Compound	Symmetry	Functional	Result
rhombohedral Y8NiSe3S4	R-3m	r2SCAN	maximum ρλ over the transport axes 41.1 ×10⁻¹⁶ Ω m²
Ti2VSb	P42/mmc	r2SCAN	maximum ρλ over the transport axes 17.9 ×10⁻¹⁶ Ω m²
hexagonal MgPtIn	P-62m	r2SCAN	maximum ρλ over the transport axes 17.1 ×10⁻¹⁶ Ω m²
monoclinic Zr3Mn2	C2/c	r2SCAN	maximum ρλ over the transport axes 24.8 ×10⁻¹⁶ Ω m²; spin polarization P of the electric current 2 %